Calculated properties

a cubic GaN(110)/orthorhombic Ag2GeO3(011) heterostructure was studied in r2SCAN+rVV10 with HSE06 band edges, where its VBM of GaN relative to Ag2GeO3 equals 0.280 eV and its CBM of GaN relative to Ag2GeO3 equals 2.05 eV. Fd-3m Lu2Ti2O7(110) on F-43m InP(110) was studied in r2SCAN+rVV10 with HSE06 band edges, where its VBM of Lu2Ti2O7 relative to InP equals -2.33 eV and its CBM of Lu2Ti2O7 relative to InP equals 0.564 eV.